Compound & Space group & System & Functional & Remark & Result \\
\hline
V4InGa & C2/m, No. 12 & - & DFT-PBEsol & without LO-TO splitting & top zone-centre optical mode 301 1/cm \\
TlPF6 & R-3m, No. 166 & - & DFT (LDA) & - & calculated direct band gap 5.931 eV \\
Ga2InAsSb2 & Imm2, No. 44 & +3% uniaxial strain along [001] & DFT (r2SCAN) & - & longest In–neighbour distance in the first coordination sphere 2.806 angstrom; mean transverse strain ε_trans -0.904 % \\
Sr2SiF8 & C2/m, No. 12 & +3% uniaxial strain along [001] & hybrid DFT (HSE06) & - & calculated bandgap 8.79 eV \\